compound; symmetry; case; theory; remark; computed band gap [eV]; experimental value
cesium rubidium silver fluoride (CsRb₂AgF₄); #44; -; hybrid DFT (HSE06); -; 3.99; -
TiNbRu₃Al intermetallic; #38; -; HISS; -; 0.00; -
magnesium indium gallium oxide (MgInGaO₄); #160; -; rVV10; -; 2.03; -
GaAl2As3; I-4m2; +1.2% biaxial strain in the (110) plane; DFT (LDA); -; 1.13; -
Ca1 Li2 S4 Si1; #121; -; DFT (r2SCAN); -; 3.08; -
zinc-blende AlN; -; -; DD-r²SCANH; -; 5.59; band gap 5.34 eV (zincblende)
tantalum oxide (Ta₂O₅); #59; (100)-plane biaxial strain: -0.8%; r²SCAN+rVV10; -; 2.67; unstrained Ta2O5 (phase not stated): band gap 3.9 eV
S4 Te1 Zn5; #156; under uniaxial strain of -3% in the [11̄00] direction, other dimensions fixed; HSE12s; -; 0.97; -
chalcopyrite CuGaSe₂; -; ε_biax = +1% in the (100) plane, all other strains zero; hybrid DFT (HSE06); -; 1.28; unstrained CuGaSe2 (I-42d): band gap 1.68 eV (bulk)
MnPtBr6; R-3; -; hybrid DFT (HSE06); -; 2.10; -
strontium silver lead sulfide (SrAg₂PbS₄); #121; -; MGGAC; -; 0.00; -
S2 Se2 Sn1 V1; #164; -; hybrid DFT (HSE06); doubtful; 0.47; -
TaZnRhAl; F-43m; -; vdW-DF3-opt2; -; 0.00; -
WTi2C3; Amm2; -; HSE12s; -; 0.00; -
In1 O6 Sn1 Sr1 Y1; #146; -; GW (G₀W₀@r²SCAN); -; 4.18; -
hafnium titanium oxide (HfTi₂O₆); #8; -; TPSSh; -; 3.41; -